formula; space group; method; remark; enthalpy of mixing ΔH_mix from the Fm-3m end members CoSi2 and RhSi2 [meV atom⁻¹]
tetragonal cobalt rhodium silicide (CoRhSi4); P4/mmm, tetragonal; r2SCAN+rVV10; doubtful: it includes the strain energy of another functional's geometry; -9.005
cubic cobalt rhodium silicide (Co3RhSi8); Pm-3m, cubic; HSEsol; doubtful: it includes the strain energy of another functional's geometry; 4.550